Ag2InGaSe2S2 in C2 was studied in r2SCAN+rVV10, where its calculated density equals 5.33 g cm⁻³, its energy relative to the most stable decomposition products equals 16 meV per atom and its crystal binding energy relative to isolated atoms equals 3.49 eV atom⁻¹.
Within r2SCAN+rVV10, trigonal Cl32 Sc6 Sn7 in No. 147 is found to have an average volume per atom of 28.0 Å³ per atom.
Within r2SCAN meta-GGA, Ca3Ag2Ga9 in Immm is found to have a formation enthalpy of -0.43 eV atom⁻¹.
monoclinic As3 Ba8 K4 O4 Sb1 in No. 6 was studied in r2SCAN+rVV10, where its average volume per atom equals 29.1 Å³ per atom.
monoclinic O7 P2 V1 in No. 15 was studied in r2SCAN+U, where its computed band gap E$_g$ equals 2.59 eV.
orthorhombic As4 Be2 Ge1 Sn1 in No. 17 was studied in r2SCAN+rVV10, where its G equals 51 GPa and its tensile modulus equals 125 GPa.
monoclinic Ge7 Hf1 O16 in No. 3 was studied in r2SCAN meta-GGA, where its formation enthalpy equals -1.94 eV atom⁻¹.
tetragonal Be1 Cd4 S5 in No. 82 was studied in r2SCANh, where its magnetic moment equals 0.00 Bohr magnetons per atom.
Within r2SCAN meta-GGA, hexagonal C1 Mn2 Zn1 in No. 194 (remark: the magnetic order is undecided) is found to have a magnetic moment of 0.00 Bohr magnetons per atom.
The (510) surface of monoclinic Fe1 Si1 in No. 12 was studied in r2SCAN meta-GGA, where its surface energy equals 1.85 J m⁻².
Within r2SCAN+rVV10, monoclinic Al1 Cu4 Ga3 Te8 in No. 5 is found to have an average volume per atom of 27.0 Å³ per atom.
An isolated Cu solute atom in monoclinic C4 N1 Ti4 W1 in No. 12 was studied in r2SCAN meta-GGA, where its enthalpy of dissolution per Cu atom equals 2.81 eV, its solution enthalpy ΔH$_{sol}$ of Cu at the solid solubility limit equals 2.81 eV, its change in crystal volume on incorporating a single copper impurity equals 8.9 Å^3 and its change in heat of solution ΔH$_{sol}$ on going from the elemental reference to saturation equals 0.00 eV.
Within r2SCAN+rVV10, Bi2CuO4 in Pbam is found to have a formation enthalpy of -1.09 eV atom⁻¹.
Within r2SCAN meta-GGA, LiCuZnGeS4 in I-4 is found to have a magnetic moment of 0.00 Bohr magnetons per atom.
Within r2SCAN+rVV10, Mg4CrN4Se in I-4 is found to have an average volume per atom of 13.7 Å³ per atom.
Within r2SCAN meta-GGA, the (001) surface of tetragonal Ag4 F5 Li1 in No. 79 is found to have a surface energy of 0.37 J m⁻².